First-principles data

amorphous Zn0.68Sn0.25Al0.07O1.285 by r2SCAN+rVV10 (remark: a learned potential made the glass) => harmonic specific heat at 100 K 0.206 kJ/(kg K), harmonic specific heat at 150 K 0.299 kJ/(kg K), harmonic specific heat at 200 K 0.370 kJ/(kg K), harmonic specific heat at 250 K 0.422 kJ/(kg K), harmonic specific heat at 300 K 0.460 kJ/(kg K), harmonic specific heat at 400 K 0.507 kJ/(kg K)
Co65Fe22Nb13 glass by r2SCAN (remark: a learned potential made the glass; some cells are partly ordered) => harmonic specific heat at 500 K 0.387 kJ/(kg K), harmonic specific heat at 600 K 0.390 kJ/(kg K)
amorphous Zr0.42Hf0.32Si0.26O2 by r2SCAN+rVV10 (remark: a learned potential made the glass) => harmonic specific heat at 500 K 0.480 kJ/(kg K), harmonic specific heat at 600 K 0.500 kJ/(kg K)
amorphous Ta0.5La0.25Nb0.25O2.25 by r2SCAN+rVV10 (remark: a learned potential made the glass) => harmonic specific heat at 500 K 0.391 kJ/(kg K), harmonic specific heat at 600 K 0.404 kJ/(kg K)
amorphous Si0.55Sr0.24Na0.21O1.445 by r2SCAN+rVV10 (remark: a learned potential made the glass) => harmonic specific heat at 500 K 0.790 kJ/(kg K), harmonic specific heat at 600 K 0.829 kJ/(kg K)
Nb0.7Ge0.3 glass by r2SCAN (remark: a learned potential made the glass) => harmonic specific heat at 100 K 0.176 kJ/(kg K), harmonic specific heat at 150 K 0.226 kJ/(kg K), harmonic specific heat at 200 K 0.250 kJ/(kg K), harmonic specific heat at 250 K 0.262 kJ/(kg K), harmonic specific heat at 300 K 0.269 kJ/(kg K), harmonic specific heat at 400 K 0.277 kJ/(kg K)
amorphous Fe64B26Ni10 by r2SCAN (remark: a learned potential made the glass) => harmonic specific heat at 500 K 0.524 kJ/(kg K), harmonic specific heat at 600 K 0.535 kJ/(kg K)
amorphous In0.52Ga0.48O1.5 by r2SCAN+rVV10 (remark: a learned potential made the glass) => harmonic specific heat at 500 K 0.479 kJ/(kg K), harmonic specific heat at 600 K 0.494 kJ/(kg K)
amorphous Ti39Ta37Zr24 oxide by r2SCAN+rVV10 (remark: a learned potential made the glass) => harmonic specific heat at 100 K 0.161 kJ/(kg K), harmonic specific heat at 150 K 0.248 kJ/(kg K), harmonic specific heat at 200 K 0.318 kJ/(kg K), harmonic specific heat at 250 K 0.370 kJ/(kg K), harmonic specific heat at 300 K 0.409 kJ/(kg K), harmonic specific heat at 400 K 0.460 kJ/(kg K)
amorphous Sc0.5Y0.5O1.5 by r2SCAN+rVV10 (remark: a learned potential made the glass) => harmonic specific heat at 500 K 0.623 kJ/(kg K), harmonic specific heat at 600 K 0.641 kJ/(kg K)
amorphous Si0.66La0.34O1.83 by r2SCAN+rVV10 (remark: a learned potential made the glass) => harmonic specific heat at 500 K 0.613 kJ/(kg K), harmonic specific heat at 600 K 0.645 kJ/(kg K)
amorphous Si–H (62 at.% Si and 38 at.% H, mass density 1.868 g cm⁻³) by r2SCAN+rVV10 (remark: a learned potential made the glass) => harmonic specific heat at 100 K 0.336 kJ/(kg K), harmonic specific heat at 150 K 0.520 kJ/(kg K), harmonic specific heat at 200 K 0.675 kJ/(kg K), harmonic specific heat at 250 K 0.797 kJ/(kg K), harmonic specific heat at 300 K 0.888 kJ/(kg K), harmonic specific heat at 400 K 1.01 kJ/(kg K)